Computed values

## Te3SeO8 (P-1), holes in the valence band
r2SCAN + spin-orbit coupling results
absolute Seebeck coefficient S(T = 300 K) at doping level N = 1e+18 cm⁻³: 670 μV K⁻¹
absolute Seebeck coefficient S(T = 300 K) at doping level N = 1e+19 cm⁻³: 472 μV K⁻¹
absolute Seebeck coefficient S(T = 300 K) at doping level N = 1e+20 cm⁻³: 275 μV K⁻¹
absolute Seebeck coefficient S(T = 300 K) at doping level N = 1e+21 cm⁻³: 90 μV K⁻¹

## Ba4YSbO8 (Cmmm), free carriers (electrons)
HSE06 + spin-orbit coupling results
absolute Seebeck coefficient S(T = 300 K) at doping level N = 1e+18 cm⁻³: -417 μV K⁻¹
absolute Seebeck coefficient S(T = 300 K) at doping level N = 1e+19 cm⁻³: -225 μV K⁻¹
absolute Seebeck coefficient S(T = 300 K) at doping level N = 1e+20 cm⁻³: -76 μV K⁻¹

## ScSeS (C2/m), holes in the valence band
HSE06 + spin-orbit coupling results
absolute Seebeck coefficient S(T = 300 K) at doping level N = 1e+18 cm⁻³: 490 μV K⁻¹
absolute Seebeck coefficient S(T = 300 K) at doping level N = 1e+19 cm⁻³: 301 μV K⁻¹
absolute Seebeck coefficient S(T = 300 K) at doping level N = 1e+20 cm⁻³: 165 μV K⁻¹
absolute Seebeck coefficient S(T = 300 K) at doping level N = 1e+21 cm⁻³: 85 μV K⁻¹

## Sr3GeN3 (R-3), holes in the valence band
r2SCAN + spin-orbit coupling results
remark: The undoped crystal's own electrons and holes change the coefficient by 10 μV/K or more up to 10¹⁹ per cm³ at 600 K and up to 10²⁰ at 900 K, and the second set's often at heavier doping and lower temperature too. Those values, of which some even have their sign reversed, hang on the gap, and on giving electrons and holes the same relaxation time. r2SCAN usually makes a gap too narrow. HSE06 gives these bands a gap of 0.79 eV
absolute Seebeck coefficient S(T = 300 K) at doping level N = 1e+18 cm⁻³: 597 μV K⁻¹
absolute Seebeck coefficient S(T = 300 K) at doping level N = 1e+19 cm⁻³: 400 μV K⁻¹
absolute Seebeck coefficient S(T = 300 K) at doping level N = 1e+20 cm⁻³: 210 μV K⁻¹
absolute Seebeck coefficient S(T = 300 K) at doping level N = 1e+21 cm⁻³: 64 μV K⁻¹

## weberite Sr2Sb2O7, free carriers (electrons)
HSE06 + spin-orbit coupling results
absolute Seebeck coefficient S(T = 300 K) at doping level N = 1e+18 cm⁻³: -352 μV K⁻¹
absolute Seebeck coefficient S(T = 300 K) at doping level N = 1e+19 cm⁻³: -167 μV K⁻¹
absolute Seebeck coefficient S(T = 300 K) at doping level N = 1e+20 cm⁻³: -47 μV K⁻¹

## Ga7Te10 (R32), electrons
r2SCAN + spin-orbit coupling results
remark: The undoped crystal's own electrons and holes change the coefficient by 10 μV/K or more up to 10¹⁸ per cm³ at 900 K, and the second set's often at heavier doping and lower temperature too. Those values hang on the gap, and on giving electrons and holes the same relaxation time. r2SCAN usually makes a gap too narrow. In the DFT code and without spin-orbit coupling, HSE06 gives these bands a gap of 1.58 eV
absolute Seebeck coefficient S(T = 300 K) at doping level N = 1e+18 cm⁻³: -615 μV K⁻¹
absolute Seebeck coefficient S(T = 300 K) at doping level N = 1e+19 cm⁻³: -418 μV K⁻¹
absolute Seebeck coefficient S(T = 300 K) at doping level N = 1e+20 cm⁻³: -225 μV K⁻¹
absolute Seebeck coefficient S(T = 300 K) at doping level N = 1e+21 cm⁻³: -67 μV K⁻¹

## AgBi4F13 (I-4), free carriers (electrons)
HSE06 + spin-orbit coupling results
remark: The electrons are so heavy that they may hop rather than move in bands, which the calculation assumes
absolute Seebeck coefficient S(T = 300 K) at doping level N = 1e+18 cm⁻³: -748 μV K⁻¹
absolute Seebeck coefficient S(T = 300 K) at doping level N = 1e+19 cm⁻³: -550 μV K⁻¹
absolute Seebeck coefficient S(T = 300 K) at doping level N = 1e+20 cm⁻³: -351 μV K⁻¹
absolute Seebeck coefficient S(T = 300 K) at doping level N = 1e+21 cm⁻³: -153 μV K⁻¹

## TlHPO3 (P2_1/c), free carriers (electrons)
HSE06 + spin-orbit coupling results
absolute Seebeck coefficient S(T = 300 K) at doping level N = 1e+18 cm⁻³: -566 μV K⁻¹
absolute Seebeck coefficient S(T = 300 K) at doping level N = 1e+19 cm⁻³: -370 μV K⁻¹
absolute Seebeck coefficient S(T = 300 K) at doping level N = 1e+20 cm⁻³: -188 μV K⁻¹
absolute Seebeck coefficient S(T = 300 K) at doping level N = 1e+21 cm⁻³: -56 μV K⁻¹

## MgAl2O4 (Cmcm), electrons
r2SCAN + spin-orbit coupling results
absolute Seebeck coefficient S(T = 300 K) at doping level N = 1e+18 cm⁻³: -370 μV K⁻¹
absolute Seebeck coefficient S(T = 300 K) at doping level N = 1e+19 cm⁻³: -183 μV K⁻¹
absolute Seebeck coefficient S(T = 300 K) at doping level N = 1e+20 cm⁻³: -53 μV K⁻¹

## LiSrAs (Pnma), holes
HSE06 + spin-orbit coupling results
absolute Seebeck coefficient S(T = 300 K) at doping level N = 1e+18 cm⁻³: 394 μV K⁻¹
absolute Seebeck coefficient S(T = 300 K) at doping level N = 1e+19 cm⁻³: 213 μV K⁻¹
absolute Seebeck coefficient S(T = 300 K) at doping level N = 1e+20 cm⁻³: 91 μV K⁻¹
absolute Seebeck coefficient S(T = 300 K) at doping level N = 1e+21 cm⁻³: 34 μV K⁻¹

## CdZnTe2 (Cm), holes
HSE06 + spin-orbit coupling results
absolute Seebeck coefficient S(T = 300 K) at doping level N = 1e+18 cm⁻³: 404 μV K⁻¹
absolute Seebeck coefficient S(T = 300 K) at doping level N = 1e+19 cm⁻³: 226 μV K⁻¹
absolute Seebeck coefficient S(T = 300 K) at doping level N = 1e+20 cm⁻³: 109 μV K⁻¹
absolute Seebeck coefficient S(T = 300 K) at doping level N = 1e+21 cm⁻³: 28 μV K⁻¹

## Ba2Ag2SbP (P-6m2), holes in the valence band
r2SCAN + spin-orbit coupling results
remark: The undoped crystal's own electrons and holes change the coefficient by 10 μV/K or more up to 10¹⁸ per cm³ at 300 K, up to 10¹⁹ at 600 K and up to 10²⁰ at 900 K, and the second set's often at heavier doping and lower temperature too. Those values hang on the gap, and on giving electrons and holes the same relaxation time. r2SCAN usually makes a gap too narrow. HSE06 gives these bands a gap of 0.38 eV
absolute Seebeck coefficient S(T = 300 K) at doping level N = 1e+18 cm⁻³: 170 μV K⁻¹
absolute Seebeck coefficient S(T = 300 K) at doping level N = 1e+19 cm⁻³: 118 μV K⁻¹
absolute Seebeck coefficient S(T = 300 K) at doping level N = 1e+20 cm⁻³: 57 μV K⁻¹

## Cs2HfF6 (P-3m1), holes in the valence band
r2SCAN + spin-orbit coupling results
remark: The holes are so heavy that they may hop rather than move in bands, which the calculation assumes
absolute Seebeck coefficient S(T = 300 K) at doping level N = 1e+18 cm⁻³: 834 μV K⁻¹
absolute Seebeck coefficient S(T = 300 K) at doping level N = 1e+19 cm⁻³: 636 μV K⁻¹
absolute Seebeck coefficient S(T = 300 K) at doping level N = 1e+20 cm⁻³: 439 μV K⁻¹
absolute Seebeck coefficient S(T = 300 K) at doping level N = 1e+21 cm⁻³: 248 μV K⁻¹

## TaRhSi (Pnma), holes in the valence band
r2SCAN + spin-orbit coupling results
remark: The undoped crystal's own electrons and holes change the coefficient by 10 μV/K or more up to 10²¹ per cm³ at 300 K, up to 10²¹ at 600 K and up to 10²¹ at 900 K, and the second set's often at heavier doping and lower temperature too. Those values hang on the overlap, and on giving electrons and holes the same relaxation time. HSE06 gives these bands no gap
absolute Seebeck coefficient S(T = 300 K) at doping level N = 1e+18 cm⁻³: 12 μV K⁻¹
absolute Seebeck coefficient S(T = 300 K) at doping level N = 1e+19 cm⁻³: 12 μV K⁻¹
absolute Seebeck coefficient S(T = 300 K) at doping level N = 1e+20 cm⁻³: 13 μV K⁻¹
absolute Seebeck coefficient S(T = 300 K) at doping level N = 1e+21 cm⁻³: 11 μV K⁻¹

## MgAsS3 (C2/m), holes in the valence band
r2SCAN + spin-orbit coupling results
absolute Seebeck coefficient S(T = 300 K) at doping level N = 1e+18 cm⁻³: 711 μV K⁻¹
absolute Seebeck coefficient S(T = 300 K) at doping level N = 1e+19 cm⁻³: 513 μV K⁻¹
absolute Seebeck coefficient S(T = 300 K) at doping level N = 1e+20 cm⁻³: 318 μV K⁻¹
absolute Seebeck coefficient S(T = 300 K) at doping level N = 1e+21 cm⁻³: 137 μV K⁻¹

## chalcopyrite ZnSnAs2 (I-42d), holes in the valence band
HSE06 + spin-orbit coupling results
absolute Seebeck coefficient S(T = 300 K) at doping level N = 1e+18 cm⁻³: 425 μV K⁻¹
absolute Seebeck coefficient S(T = 300 K) at doping level N = 1e+19 cm⁻³: 235 μV K⁻¹
absolute Seebeck coefficient S(T = 300 K) at doping level N = 1e+20 cm⁻³: 92 μV K⁻¹
absolute Seebeck coefficient S(T = 300 K) at doping level N = 1e+21 cm⁻³: 37 μV K⁻¹

## AgIn3P2Se2 (P-4m2), holes
r2SCAN + spin-orbit coupling results
remark: The undoped crystal's own electrons and holes change the coefficient by 10 μV/K or more up to 10¹⁸ per cm³ at 600 K and up to 10¹⁹ at 900 K, and the second set's often at heavier doping and lower temperature too. Those values, of which some even have their sign reversed, hang on the gap, and on giving electrons and holes the same relaxation time. r2SCAN usually makes a gap too narrow. HSE06 gives these bands a gap of 0.92 eV
absolute Seebeck coefficient S(T = 300 K) at doping level N = 1e+18 cm⁻³: 545 μV K⁻¹
absolute Seebeck coefficient S(T = 300 K) at doping level N = 1e+19 cm⁻³: 352 μV K⁻¹
absolute Seebeck coefficient S(T = 300 K) at doping level N = 1e+20 cm⁻³: 183 μV K⁻¹
absolute Seebeck coefficient S(T = 300 K) at doping level N = 1e+21 cm⁻³: 77 μV K⁻¹

## Mg3ZnS4 (P-43m), holes in the valence band
r2SCAN + spin-orbit coupling results
absolute Seebeck coefficient S(T = 300 K) at doping level N = 1e+18 cm⁻³: 666 μV K⁻¹
absolute Seebeck coefficient S(T = 300 K) at doping level N = 1e+19 cm⁻³: 469 μV K⁻¹
absolute Seebeck coefficient S(T = 300 K) at doping level N = 1e+20 cm⁻³: 278 μV K⁻¹
absolute Seebeck coefficient S(T = 300 K) at doping level N = 1e+21 cm⁻³: 117 μV K⁻¹

## Ba3SrSn2 (Ibam), holes
HSE06 + spin-orbit coupling results
absolute Seebeck coefficient S(T = 300 K) at doping level N = 1e+18 cm⁻³: 337 μV K⁻¹
absolute Seebeck coefficient S(T = 300 K) at doping level N = 1e+19 cm⁻³: 164 μV K⁻¹
absolute Seebeck coefficient S(T = 300 K) at doping level N = 1e+20 cm⁻³: 73 μV K⁻¹
absolute Seebeck coefficient S(T = 300 K) at doping level N = 1e+21 cm⁻³: 26 μV K⁻¹

## BiCuSnS4 (Imma), free carriers (electrons)
r2SCAN + spin-orbit coupling results
remark: The undoped crystal's own electrons and holes change the coefficient by 10 μV/K or more up to 10¹⁹ per cm³ at 300 K, up to 10²⁰ at 600 K and up to 10²⁰ at 900 K, and the second set's often at heavier doping and lower temperature too. Those values hang on the overlap, and on giving electrons and holes the same relaxation time. r2SCAN can close a real gap. HSE06 gives these bands a gap of 0.29 eV
absolute Seebeck coefficient S(T = 300 K) at doping level N = 1e+18 cm⁻³: -10 μV K⁻¹
absolute Seebeck coefficient S(T = 300 K) at doping level N = 1e+19 cm⁻³: -30 μV K⁻¹
absolute Seebeck coefficient S(T = 300 K) at doping level N = 1e+20 cm⁻³: -68 μV K⁻¹

## BaYGaS4 (P2_1/m), holes in the valence band
HSE06 + spin-orbit coupling results
absolute Seebeck coefficient S(T = 300 K) at doping level N = 1e+18 cm⁻³: 548 μV K⁻¹
absolute Seebeck coefficient S(T = 300 K) at doping level N = 1e+19 cm⁻³: 352 μV K⁻¹
absolute Seebeck coefficient S(T = 300 K) at doping level N = 1e+20 cm⁻³: 172 μV K⁻¹
absolute Seebeck coefficient S(T = 300 K) at doping level N = 1e+21 cm⁻³: 41 μV K⁻¹

## InGa3N4 (P-43m), holes
r2SCAN + spin-orbit coupling results
absolute Seebeck coefficient S(T = 300 K) at doping level N = 1e+18 cm⁻³: 665 μV K⁻¹
absolute Seebeck coefficient S(T = 300 K) at doping level N = 1e+19 cm⁻³: 467 μV K⁻¹
absolute Seebeck coefficient S(T = 300 K) at doping level N = 1e+20 cm⁻³: 272 μV K⁻¹
absolute Seebeck coefficient S(T = 300 K) at doping level N = 1e+21 cm⁻³: 98 μV K⁻¹

## Zn2MoO4(SeO3) (P21), holes
r2SCAN + spin-orbit coupling results
remark: The holes are so heavy that they may hop rather than move in bands, which the calculation assumes
absolute Seebeck coefficient S(T = 300 K) at doping level N = 1e+18 cm⁻³: 720 μV K⁻¹
absolute Seebeck coefficient S(T = 300 K) at doping level N = 1e+19 cm⁻³: 522 μV K⁻¹
absolute Seebeck coefficient S(T = 300 K) at doping level N = 1e+20 cm⁻³: 325 μV K⁻¹
absolute Seebeck coefficient S(T = 300 K) at doping level N = 1e+21 cm⁻³: 142 μV K⁻¹

## GaAlN2 (Pmc21), holes
r2SCAN + spin-orbit coupling results
absolute Seebeck coefficient S(T = 300 K) at doping level N = 1e+18 cm⁻³: 640 μV K⁻¹
absolute Seebeck coefficient S(T = 300 K) at doping level N = 1e+19 cm⁻³: 442 μV K⁻¹
absolute Seebeck coefficient S(T = 300 K) at doping level N = 1e+20 cm⁻³: 253 μV K⁻¹
absolute Seebeck coefficient S(T = 300 K) at doping level N = 1e+21 cm⁻³: 104 μV K⁻¹